According to DFT-r2SCAN, MgZn4O5 (No. 12) (ε = +2.25% along [001], all other strain components zero) (remark: doubtful) has a mh* (harmonic average over directions) of 0.905 m_0.
According to DFT-PBEsol, InBPSb (No. 160) has a mh* (harmonic average over directions) of 0.126 m_0.
At the DFT-PBEsol level, Mg3ZnSe4 (No. 166) (6 GPa) shows a mh* (harmonic average over directions) of 0.563 m_0.
According to SCAN, SiSn (No. 160) (biaxial ε∥ = -2%, (0001) plane) has a mh* (harmonic average over directions) of 0.143 m_0.
According to DFT (LDA), MgGe2O4 (Imma) has a mh* (harmonic average over directions) of 0.720 m_0.
According to MS2, a 2D sheet of CaH2O2 has a mh* (harmonic average over directions) of 1.351 m_0.
At the DFT (LDA) level, Ag4ClI3 (No. 156) (uniaxially strained by +2% along [11-20]) shows a mh* (harmonic average over directions) of 0.542 m_0, an E_strain of 0.739 meV atom⁻¹ and an applied uniaxial stress (σ > 0 for tension) of 0.420 GPa.
At the DFT (LDA) level, Pb2TiHfO6 (No. 25) (biaxial ε∥ = -2%, (001) plane) (remark: doubtful) shows a mh* (harmonic average over directions) of 0.453 m_0.
At the PBE+D3(BJ) level, CsRbGe2Br6 (No. 123) shows a mh* (harmonic average over directions) of 0.076 m_0.
According to DFT-PBEsol, Sc2In2AlN5 (No. 8) (remark: doubtful) has a mh* (harmonic average over directions) of 0.712 m_0.
According to WC, wurtzite SiGe (P63mc) has a mh* (harmonic average over directions) of 0.169 m_0.
At the DFT-PBE level, Ti2Si3C5 (No. 156) (uniaxially strained by -1% along [0001]) (remark: doubtful) shows a mh* (harmonic average over directions) of 2.186 m_0.